At the r²SCAN level, ZrCdIn2 [I4/mmm, no. 139] shows an E_f of -0.3 eV atom⁻¹.

According to HSE06, Sr2C2S [P4/nmm, no. 129] has a theoretical minimum direct band gap of 3.57 eV.

According to r²SCAN, Be6B2O9 [P2_1, no. 4] has a G of 162 GPa and a Young modulus of 391 GPa.

According to r2SCANh, RbKV2H6 [P-6m2, no. 187] has a magnetic moment per atom of 0.0 μB/atom.